Compound  Case  Method  Remark  Result
a-In-Ga-O (cation ratio In:Ga = 1:5)  Ga atom (bonded to 4 O at 1.81 to 1.86 Å), no defects, quench #5  r2SCAN with semicore states  such values missed their lab check; a learned potential made the glass; the sign means little, as η is near 1  NQCC C_Q for Ga-71 -22.4 MHz
a-Ga-Zn-O (cation ratio Ga:Zn = 5:1)  Ga atom (bonded to 4 O at 1.81 to 1.86 Å) (the lower in coupling of 2 such), no defects, quench #6  r2SCAN with semicore states  such values missed their lab check; a learned potential made the glass  NQCC C_Q for Ga-71 -15.3 MHz
non-crystalline In–Ga–Zn oxide with [In]:[Ga]:[Zn] = 1:4:1  Ga atom (bonded to 4 O; 2.97 Å from the defect) at an O vacancy (charge +2; the missing O was bonded to 2 Ga and 1 Zn; nearest metals Zn at 2.0 Å, Ga at 2.4 Å, Ga at 3.0 Å, Zn at 3.5 Å and In at 3.6 Å)  HSE06 on r2SCAN geometries  such values missed their lab check; a learned potential made the glass; the sign means little, as η is near 1  NQCC C_Q for Ga-71 20.6 MHz
a-Ga-Zn-O (cation ratio Ga:Zn = 1:1)  Ga atom (bonded to 4 O; 3.93 Å from the defect) at interstitial H (charge -1; as H on metal; nearest metals Zn at 1.7 Å, Ga at 1.8 Å, Zn at 3.1 Å, Zn at 3.2 Å and Ga at 3.2 Å)  r2SCAN  such values missed their lab check; a learned potential made the glass; usually not the lowest form at this charge  NQCC C_Q for Ga-71 23.4 MHz; η (EFG) 0.33
a-Ga-Zn-O (cation ratio Ga:Zn = 2:1)  Ga atom (bonded to 4 O; 2.96 Å from the defect) at an O vacancy holding one H (charge -1; as H on metal; the missing O was bonded to 2 Ga and 1 Zn; nearest metals Ga at 1.4 Å, Zn at 1.8 Å, Ga at 2.2 Å, Ga at 3.1 Å and Ga at 3.2 Å)  r2SCAN  such values missed their lab check; a learned potential made the glass; metals trap two of the electrons  NQCC C_Q for Ga-71 23.3 MHz; η (EFG) 0.83
amorphous Ga2O3  Ga atom (bonded to 4 O; to 5 O without the defect; 3.89 Å from the defect) at an O vacancy holding one H (charge +1; as H on metal; the missing O was bonded to 3 Ga; nearest metals Ga at 1.9 Å, Ga at 2.2 Å, Ga at 2.2 Å, Ga at 3.2 Å and Ga at 3.4 Å)  LAK on r2SCAN geometries  such values missed their lab check; a learned potential made the glass  NQCC C_Q for Ga-71 11.0 MHz